Simulation summary

Calculations on the Ca-La-Mg-Ag compound CaLaMgAg (P4mm) with r²SCAN yield a first-neighbor distance r(Ca–Ag) of 3.23 Å, a first-neighbor distance r(La–Ag) of 3.29 Å and a first-neighbor distance r(Ca–Mg) of 3.42 Å.

With r²SCAN, we obtain for the Mg-Cu-Ga compound Mg3Cu4Ga2 (C2/m) a position of the reflectivity dip of 460 nm and a reflectance at the local minimum of the reflection spectrum of 54 %.

Calculations on cesium protactinium uranium oxide (Cs4PaU3O12) (Im-3m) with HSE yield a calculated VBM–CBM gap of 3.79 eV.

Calculations on Ra2YNbO6 (Fm-3m) with r²SCAN yield an E_above_hull of 0.0 meV atom⁻¹, a cohesion energy of 6.38 eV/atom, a mass density of 7.78 g/cm3 and a spin-orbit-corrected formation energy per atom of -3.331 eV/atom.

Calculations on Sn-119 Moessbauer spectrometry of Ca-Mg-Sn compound Ca3MgSn2 (Ibam) with r²SCAN yield a chemical isomer shift of tin relative to SnO2 or CaSnO3 of 1.84 mm/s, a quadrupole splitting ΔEQ of Sn of -1.10 mm/s, a principal EFG component Vzz at the Sn site of 11.9 ×10²¹ V/m² and a (Vxx − Vyy)/Vzz at the Sn site of 0.85.

Calculations on ordered Ta0.8Nb0.2Mo (P4/mmm) with r²SCAN yield a reflectivity (450 nm) of 51 %, a reflectivity (550 nm) of 51 %, a reflectivity (633 nm) of 55 % and a reflectivity (650 nm) of 56 %.

Calculations on C17H19ClN2Ti (P-1) with r2SCAN+rVV10 yield an absolute value of the nuclear quadrupole coupling constant of chlorine of 13.5 MHz and a highest nuclear quadrupole resonance frequency of chlorine of 7.39 MHz.

With r²SCAN, we obtain for the Ni-Pt-Zn compound NiPt12Zn3 (P4/mmm) an orbital-resolved DOS at EF for Ni 3d (eV⁻¹ per Ni atom) of 1.76, an orbital-resolved DOS at EF for Pt 5d (eV⁻¹ per Pt atom) of 0.84 and an orbital-resolved DOS at EF for Zn 3d (eV⁻¹ per Zn atom) of 0.012.